{"formula": "CaTa11N12(10-10)", "sg": "R32", "xc": "r²SCAN", "surface energy [J/m2]": 2.5}
{"formula": "HfMoZn4(111)", "sg": "F-43m", "xc": "r²SCAN", "surface energy [J/m2]": 1.9}